First-principles data

## C3 Hf2 Sn3 Ti4 (C2/c)
r²SCAN results
mean Bader charge (Hf): 1.67 e
mean Bader charge (Ti): 1.49 e
mean Bader charge (Sn): -0.92 e
mean Bader charge (C): -2.17 e

## LaBi2O4Se (P4/mmm)
r²SCAN results
mean Bader charge (La): 2.18 e
mean Bader charge (Bi): 1.82 e
mean Bader charge (O): -1.28 e
mean Bader charge (Se): -0.69 e

## Mn2CrGa (P4/mmm)
r²SCAN results
mean Bader charge (Mn): 0.15 e
mean Bader charge (Cr): 0.23 e
mean Bader charge (Ga): -0.54 e

## Mg14 Si1 Zn1 (P-6m2)
r²SCAN results
mean Bader charge (Zn): -2.38 e
mean Bader charge (Si): -3.24 e

## Al2 Mo3 Nb3 (R32)
r²SCAN results
mean Bader charge (Nb): 0.41 e
mean Bader charge (Mo): -0.65 e
mean Bader charge (Al): 0.37 e

## Ta5FeRu6 (Immm)
r²SCAN results
mean Bader charge (Ta): 1.30 e
mean Bader charge (Fe): 0.24 e
mean Bader charge (Ru): -1.12 e

## half-Heusler YAuPb
r²SCAN results
mean Bader charge (Y): 1.76 e
mean Bader charge (Au): -1.44 e
mean Bader charge (Pb): -0.32 e

## SrYBi2 (R-3m)
r2SCAN+rVV10 results
mean Bader charge (Sr): 1.38 e
mean Bader charge (Y): 1.67 e
mean Bader charge (Bi): -1.53 e